First-principles data

| formula | case | theory | remark | result |
|---|---|---|---|---|
| interstitial H near the interface of SiO2 on Ge(001) | 7.2 Å into the Ge from interface 2, bonded to 2 Ge at charge +1, bonded to 1 Ge at charge -1 | r²SCAN | one site in one model; the same calculation in HSE06 missed its lab check | (+1/-1) charge transition level above the Ge VBM 0.19 eV |
| normal near-interfacial Ge-Ge bond in a nitrided-GeO2-on-Ge structure ((001) orientation) | 1.1 Å from interface 2 on the Ge side | TASK | one site in one model; one charge is only metastable; its rebonding leaves an atom further out short of a bond; the same calculation in HSE06 missed its lab check | (+2/+1) charge transition level above the Ge VBM -0.14 eV; (+1/0) charge transition level above the Ge VBM -1.75 eV |
| interstitial H near the Al2O3/Ge(001) interface | 0.3 Å into the Ge from interface 2, the lower (001) face of Ge against Al2O3, bonded to 1 O at charge +1, bonded to 1 O at charge -1 | TASK | one site in one model; one charge is only metastable; its rebonding leaves an atom further out short of a bond; the same calculation in HSE06 missed its lab check | (+1/0) charge transition level above the Ge VBM 2.01 eV |
| O vacancy close to the Ge(001)/HfO2 interface | 0.4 Å into the amorphous HfO2 from interface 1, the upper (001) face of Ge against HfO2, at a site bonded to 2 Ge + 1 Hf | HSE06 | one site in one model; one charge is only metastable; includes a wider rearrangement of the stack; the carrier is trapped on other atoms nearby; this method missed its lab check | (+1/0) charge transition level above the Ge VBM -0.20 eV; distance of the (+1/0) trap level below E_C of Ge 0.87 eV; E_t − E_v (+1/0), a-HfO2 1.69 eV; E_C − E_t (+1/0, a-HfO2) 3.87 eV |